Computed values

crystal  space group  system  method  remark  calculated VBM–CBM gap [eV]  experiment
ScAlO3  R32  -0.75% biaxial strain in the (11-20) plane  AM05  -  4.37  -
CdMnSe$_{2}$  Cm  +1.5% uniaxial strain along [001]  PBE0  -  2.83  -
cubic strontium stannate  -  -  PBE  -  0.73  SrSnO3 (orthorhombic perovskite, Pnma): band gap 4.27 eV (indirect)
MnIr$_{2}$Au  Pmm2  -  r2SCAN  not the ground state  0.00  -
Bi$_{3}$InSe$_{3}$Te$_{3}$  R3m  -  PBE+D3(BJ)  -  0.25  -
Al2SeS  P-6m2  +2.4% biaxial strain in the (0001) plane, other dimensions held  HSE06@PBE  -  1.88  -
SiBr$_{4}$ (silicon tetrabromide)  P2$_{1}$/c  at 1.5 GPa  r²SCAN+D3(BJ)  -  4.67  -
Ti$_{3}$SiGe$_{4}$  P3m1  on the lattice of Sn3SiGe4  r2SCAN  -  0.30  -
lautite (CuAsS)  Pnma  +0.75% biaxial strain in the (001) plane  PBEsol  -  0.00  -
Ga$_{4}$GeS$_{8}$  C2/m  on the lattice of Ga4GeSe8  PBE+D3(BJ)  doubtful: the gap is so narrow that the bands may be crossed or inverted  0.07  -
GaInBN$_{3}$  P3m1  -  GW (G0W0 from PBEsol)  -  1.60  -
B3 magnesium sulfide  -  -  HSE06  -  4.57  -